First-principles data

Rh(CO)2 adsorbed on I-precovered Rh(111) with 2.5 I atoms per nm² (periodic surface cell of 1.57 square nanometres) was studied in rev-vdW-DF2 (remark: a ligand is bound by another atom than usual), where its d_min(Rh_ads-Rh_surf) equals 2.53 Å, its shortest C-Rh distance (adsorbate C, surface Rh) equals 2.00 Å, its r(Rh–C) within the adsorbate equals 1.91 Å, its r_max(C–O), adsorbate-internal bonds equals 1.25 Å and its r(Rh–O) within the adsorbate equals 2.18 Å.